{"compound": "FeSi-type cobalt monosilicide", "method": "r²SCAN", "remark": "not checked against measurements", "Fermi surface area summed over both spins [Å⁻²]": 2.68, "mean Fermi velocity [×10⁵ m/s]": 1.78, "density of states at the Fermi level [states/(eV atom)]": 0.141}
{"compound": "sinoite (disilicon dinitride oxide)", "system": "Si vacancy next to F incorporated on the O sublattice (VSi–FO), charge -1, spin 1, about C1 symmetry, nucleus: O with 2 Si at 1.62 to 1.63 Å, 5.27 Å from the atom with the most spin", "method": "r2SCAN on HSE06 geometries", "remark": "in a test radical the isotropic part was over 25% off the all-electron value", "isotropic ¹⁷O hyperfine coupling a [MHz]": -1.92, "axial ¹⁷O hyperfine coupling b (A∥ = a + 2b) [MHz]": -1.24}
{"compound": "the reaction Ir(Me-amd)(CO)2* + H* → Ir(CO)2* + HMe-amd* on Ir(111)", "system": "HMe-amd: N,N'-dimethylacetamidine, Me-amd: N,N'-dimethylacetamidinate", "method": "RPBE//rev-vdW-DF2", "remark": "this method puts whole depositions too far uphill", "reaction energy (each species adsorbed separately) [eV]": 0.38}
{"compound": "hexagonal La2O3", "space_group": "P-3m1", "system": "vacancy of O next to a vacancy of O, charge -2, spin 1, on the O site with 6 La at a mean 2.73 Å and the O site with 4 La at a mean 2.39 Å, about Cs symmetry, nucleus: La with 6 O at 2.41 to 3.05 Å, with the most spin", "method": "DD-PBE0 on HSE06 geometries", "net spin on the atom (in its Voronoi cell) [electrons]": 0.477}
{"compound": "reaction SiCl2Br(g) + e⁻ → SiCl2⁺(g) + Br(g) + 2e⁻", "method": "r2SCAN-D4//ωB97X-D3(BJ)", "remark": "not checked against measurements", "thermochemical threshold energy at 0 K [eV]": 11.81}
{"compound": "cristobalite-like GeSe2", "space_group": "I-42d", "system": "interstitial Cl", "method": "r2SCAN+rVV10 with HSE06 band edges", "remark": "a lower state may be missing; such peaks were too low in GaN", "emission peak if radiative (hole capture at charge -1) [eV]": 0.55}
{"compound": "N(CH3)2* + N2H4* → HN(CH3)2* + NH2NH* on Mo(111)", "method": "rev-vdW-DF2", "N-H distance in the transition state (breaking bond) [Å]": 1.20, "N-H distance in the transition state (forming bond) [Å]": 1.44, "magnitude of the transition state's imaginary frequency (rigid slab) [cm-1]": 717, "net Bader charge on the adsorbate in the transition state [e]": -0.58, "zero-point correction to the forward barrier [eV]": -0.10}
{"compound": "substitutional hafnium on an tungsten site in a-WN", "system": "mean over sites", "method": "RPBE on r2SCAN geometries", "remark": "not checked against measurements; a learned potential made the glass", "substitution energy (against bulk Hf and bulk W) [eV]": -2.34}
{"compound": "alpha-gallium(III) nitride", "system": "Li incorporated on the Ga sublattice (LiGa), charge +1, spin 3/2, about Cs symmetry, nucleus: Ga with 4 N at 1.93 to 1.95 Å, 1.95 Å from the atom with the most spin", "method": "PBEsol on HSE06 geometries", "remark": "a lower, rearranged state exists; the ground state is unsure", "quadrupole coupling eQVzz/h of ⁶⁹Ga [MHz]": 10.5, "net spin on the atom (in its Voronoi cell) [electrons]": 0.000}
{"compound": "decomposition of surface-bound HCOOH to surface-bound COOH and H on Rh(111) with 6.0 coadsorbed Cl atoms per nm²", "system": "1.01 nm² cell", "method": "optB88-vdW//rev-vdW-DF2", "remark": "the same calculation in rev-vdW-DF2 missed its lab check on clean surfaces' barriers; the clean surface's value is doubtful", "energy of the transition state less that on the clean surface, both relative to the gas [eV]": 0.10}
{"compound": "ZrO2 (polar orthorhombic Pca2₁) doped with Ba on 3.12% of the cation sublattice and charge-balanced by vacancies on 1.56% of O sites", "system": "(111) film at -1% biaxial strain, one quasi-random Zr31BaO63 cell", "method": "r²SCAN", "remark": "not checked against measurements", "lattice constant a [Å]": 5.283, "lattice constant b [Å]": 5.056, "lattice constant c [Å]": 5.105}
{"compound": "underdense amorphous InGaZnO4 of density 5.24 g/cm³", "system": "O atom (bonded to 2 Ga and 1 Zn; 3.33 Å from the defect) at an O vacancy holding one H (charge +1; as H on metal; the missing O was bonded to 1 In, 1 Ga and 1 Zn; nearest metals In at 2.1 Å, Zn at 2.4 Å, Ga at 3.3 Å, In at 3.5 Å and Zn at 3.7 Å)", "method": "HSE06 on r2SCAN geometries", "remark": "such values missed their lab check; a learned potential made the glass; includes a lasting rearrangement of the glass", "quadrupole coupling C_Q of ¹⁷O [MHz]": 5.39}